## Na5GaGe2 (P2_1/m)
DFT-r2SCAN results
ΔEf: -0.2 eV atom⁻¹

## Ni2PtCu (P4/mmm)
DFT-r2SCAN results
ΔEf: -0.1 eV atom⁻¹

## CuPtSbS2 (P3m1)
HSE06+D3 results
ΔEf: -0.4 eV atom⁻¹

## AcI3 (P6_3/mmc)
r²SCAN+rVV10 results
ΔEf: -1.7 eV atom⁻¹